Computed values

SrTa2Si4O14 (Pc) / at 0 K, r2SCAN / largest clamped Pockels coefficient r: 29.87 pm/V / largest clamped n³r over the permittivity along the field: 11.24 pm/V / clamped n³r in the best direction: 174.5 pm/V
CsKAs (P4/mbm), (001) surface / r2SCAN+rVV10 / work function: 1.7 eV